Computed values

[DFT (PBEsol)] YScAuAg in P4mm: density of electronic states g(E) within roughly 0.2 eV on either side of the Fermi level = 0.741 states/eV per atom, mean Fermi speed = 4.284 10⁵ m/s, G_Hill = 36.12 GPa, Young's modulus (Voigt–Reuss–Hill average) = 95.98 GPa, elastic stiffness coefficient c11 = 132.0 GPa, elastic stiffness coefficient c12 = 68.31 GPa
[TM] cobalt zinc germanide Co2Zn2Ge in #164: density of electronic states g(E) within roughly 0.2 eV on either side of the Fermi level = 0.617 states/eV per atom
[DFT-LDA] Sc3GeO in Pm-3m: density of electronic states g(E) within roughly 0.2 eV on either side of the Fermi level = 0.856 states/eV per atom, G_Hill = 48.06 GPa, Young's modulus (Voigt–Reuss–Hill average) = 127.8 GPa, elastic stiffness coefficient c11 = 195.3 GPa, elastic stiffness coefficient c12 = 90.13 GPa, elastic stiffness coefficient c44 = 45.26 GPa
[HISS] NbVMo4 intermetallic in #65: density of electronic states g(E) within roughly 0.2 eV on either side of the Fermi level = 0.345 states/eV per atom
[WC] alpha-Ca, +1.5% uniaxial strain along [111]: density of electronic states g(E) within roughly 0.2 eV on either side of the Fermi level = 1.281 states/eV per atom, mean Fermi speed = 3.834 10⁵ m/s, Drude plasma energy ħω_p averaged over directions = 4.341 eV, intraband plasma frequency ωp (E ∥ ab) = 4.360 eV, unscreened plasma frequency along c = 4.303 eV, orientation-averaged ρλ product = 11.85 10⁻¹⁶ Ω m²
[r2SCAN+D3(BJ)-ATM+SOC] titanium molybdenum aluminum carbide Ti3MoAl2C2 in #156: density of electronic states g(E) within roughly 0.2 eV on either side of the Fermi level = 0.334 states/eV per atom
[WC] GaBiSe4 in Cmmm: density of electronic states g(E) within roughly 0.2 eV on either side of the Fermi level = 0.877 states/eV per atom
[MS2] B2 MnRh: density of electronic states g(E) within roughly 0.2 eV on either side of the Fermi level = 0.674 states/eV per atom, mean Fermi speed = 4.520 10⁵ m/s, spin polarization P close to the Fermi level = 79.32 %, max. atomic spin moment ms = 3.501 μ_B; vs lab value: MnRh (tetragonal CuAu (L1_0) type, P4/mmm): ordered moment 2.3 μB (for Mn, 77 K, neutron diffraction)
[HISS+SOC] ScZrNi2 in P4/mmm: density of electronic states g(E) within roughly 0.2 eV on either side of the Fermi level = 0.606 states/eV per atom, mean Fermi speed = 5.309 10⁵ m/s
[DFT-LDA] Hf3C2O in #164: density of electronic states g(E) within roughly 0.2 eV on either side of the Fermi level = 0.294 states/eV per atom
[optB86b-vdW] hafnium ruthenium copper silicide HfRuCuSi2 in #119: density of electronic states g(E) within roughly 0.2 eV on either side of the Fermi level = 0.649 states/eV per atom
[r2SCAN meta-GGA] Al2PAs in R-3m, +2.4% biaxial strain in the (0001) plane: density of electronic states g(E) within roughly 0.2 eV on either side of the Fermi level = 0.306 states/eV per atom, E_strained − E_unstrained = 10.70 meV atom⁻¹, half-trace of the in-plane stress tensor (compression negative) = 4.101 GPa
[r2SCAN+SOC] Ta2P3 in P-6m2: density of electronic states g(E) within roughly 0.2 eV on either side of the Fermi level = 0.600 states/eV per atom
[r2SCAN+SOC] lanthanum yttrium sulfide La3YS4 in #65: density of electronic states g(E) within roughly 0.2 eV on either side of the Fermi level = 0.502 states/eV per atom
[HSE06 hybrid DFT] yttrium hafnium nitride YHfN2 in #166: density of electronic states g(E) within roughly 0.2 eV on either side of the Fermi level = 0.184 states/eV per atom, mean Fermi speed = 10.34 10⁵ m/s, G_Hill = 169.2 GPa, Young's modulus (Voigt–Reuss–Hill average) = 406.1 GPa, elastic stiffness coefficient c11 = 445.9 GPa, elastic stiffness coefficient c12 = 106.7 GPa
[HSE06 hybrid DFT] Pd2In intermetallic in #227, on the lattice of Ni2In: density of electronic states g(E) within roughly 0.2 eV on either side of the Fermi level = 0.394 states/eV per atom
[HSE06 hybrid DFT] IrNiGeSi in #31: density of electronic states g(E) within roughly 0.2 eV on either side of the Fermi level = 0.117 states/eV per atom
[LAK] Heusler MgPd2In: density of electronic states g(E) within roughly 0.2 eV on either side of the Fermi level = 0.372 states/eV per atom, mean Fermi speed = 9.956 10⁵ m/s
[AM05] tin lead germanide SnPbGe2 in #26: density of electronic states g(E) within roughly 0.2 eV on either side of the Fermi level = 0.092 states/eV per atom
[rev-vdW-DF2] CaZrPt2Al intermetallic in #119: density of electronic states g(E) within roughly 0.2 eV on either side of the Fermi level = 0.775 states/eV per atom
[rev-vdW-DF2] ZrTiTe4 in P2/m, +3.6% shear strain between [010] and [100] (remark: doubtful): density of electronic states g(E) within roughly 0.2 eV on either side of the Fermi level = 0.373 states/eV per atom
[DFT-LDA] titanium nitride Ti2N in #59: density of electronic states g(E) within roughly 0.2 eV on either side of the Fermi level = 0.766 states/eV per atom
[r2SCAN+rVV10] TaWCo6 intermetallic in #123: density of electronic states g(E) within roughly 0.2 eV on either side of the Fermi level = 0.826 states/eV per atom
[DFT (PBEsol)] ZnPbBi2 in I-42d: density of electronic states g(E) within roughly 0.2 eV on either side of the Fermi level = 0.211 states/eV per atom, G_Hill = 12.39 GPa, Young's modulus (Voigt–Reuss–Hill average) = 33.47 GPa, elastic stiffness coefficient c11 = 47.19 GPa, elastic stiffness coefficient c12 = 32.17 GPa, elastic stiffness coefficient c13 = 32.19 GPa
[DFT-LDA] Nb4CN3 in Pm: density of electronic states g(E) within roughly 0.2 eV on either side of the Fermi level = 0.437 states/eV per atom
[DFT (PBEsol)] calcium lanthanum zirconium oxide CaLaZr2O6 in #155: density of electronic states g(E) within roughly 0.2 eV on either side of the Fermi level = 0.442 states/eV per atom
[r2SCAN+rVV10] HfTiSe2Te2 in #10: density of electronic states g(E) within roughly 0.2 eV on either side of the Fermi level = 0.220 states/eV per atom
[WC] TiMo2Co intermetallic in #44: density of electronic states g(E) within roughly 0.2 eV on either side of the Fermi level = 0.962 states/eV per atom, mean Fermi speed = 2.990 10⁵ m/s, spin polarization P close to the Fermi level = -3.21 %, max. atomic spin moment ms = 1.181 μ_B
[DFT (PBEsol)] TiRuGa intermetallic in #74: density of electronic states g(E) within roughly 0.2 eV on either side of the Fermi level = 1.102 states/eV per atom, G_Hill = 70.90 GPa, Young's modulus (Voigt–Reuss–Hill average) = 188.2 GPa, Drude plasma energy ħω_p averaged over directions = 3.465 eV, orientation-averaged ρλ product = 10.53 10⁻¹⁶ Ω m², Voigt-Reuss-Hill Poisson ratio ν_VRH = 0.327
[HSE06 hybrid DFT] MnP-type WP in Pnma, -1% uniaxial strain along [100]: density of electronic states g(E) within roughly 0.2 eV on either side of the Fermi level = 0.293 states/eV per atom
[DFT (PBEsol)] LuZnNO in P4/mmm: density of electronic states g(E) within roughly 0.2 eV on either side of the Fermi level = 0.023 states/eV per atom, G_Hill = 109.6 GPa, Young's modulus (Voigt–Reuss–Hill average) = 271.4 GPa, elastic stiffness coefficient c11 = 283.2 GPa, elastic stiffness coefficient c12 = 70.77 GPa, elastic stiffness coefficient c13 = 117.8 GPa
[DFT-LDA] FeSi-type CrGe: density of electronic states g(E) within roughly 0.2 eV on either side of the Fermi level = 1.167 states/eV per atom, max. atomic spin moment ms = 0.000 μ_B